First-principles data

PBEsol gives a substitutional Pd impurity at the Nb site (Pd_{Nb}) in L10 IrNb (substituted fraction x = 1/16) (remark: doubtful) a substitution energy of 0.47 eV. HSEsol gives a substitutional Hf impurity at the Nb site (Hf_{Nb}) (next to 12 Al) in orthorhombic Al₁₀Nb₃Ti₃ (Cmmm, #65) (substituted fraction x = 1/6) a density of states within about 0.4 eV of the Fermi level of 0.367 states/eV per atom.